First-principles data

According to LAK on r2SCAN geometries, an O atom (bonded to 3 In and 1 Zn; 3.94 Å from the defect) at interstitial H (charge +1; as a hydroxyl; nearest metals Zn at 2.3 Å, Zn at 2.5 Å, Zn at 2.5 Å, Zn at 2.5 Å and In at 2.6 Å) in indium zinc oxide (amorphous, 1 In per 3 Zn) (remark: such values missed their lab check; a learned potential made the glass) has a ¹⁷O NMR quadrupolar coupling parameter C_Q of -1.91 MHz.